Q: What does RPBE//rev-vdW-DF2 give for the reaction Al(Me-amd)(C2H5)2* → Al(Me-amd)(C2H5)* + C2H5* on Al/Ru-terminated RuAl(110) (Me-amd: N,N'-dimethylacetamidinate) (remark: this method puts whole depositions too far uphill)?
A: The ΔrE for separately adsorbed species is -0.60 eV.